{"compound": "amorphous SiO2 with 4.1 OH/nm²", "system": "HfCl4 adsorbed on a full inhibitor layer of 1,3-diisopropylimidazol-2-ylidene (bound by IiPr + H* → C9H17N2*; 0.7 per nm²), surface cell area 1.45 nm²", "method": "transition-state theory on rev-vdW-DF2//r²SCAN+rVV10", "remark": "not checked against measurements; one patch of a glass that a learned potential made; the slab has a lower form; with estimated vibrations", "Arrhenius activation energy of molecular desorption (250 °C) [eV]": 2.12, "log10 of the rate constant of molecular desorption in s⁻¹ (150 °C)": -7.3, "log10 of the rate constant of molecular desorption in s⁻¹ (250 °C)": -2.5, "log10 of the rate constant of molecular desorption in s⁻¹ (350 °C)": 0.8}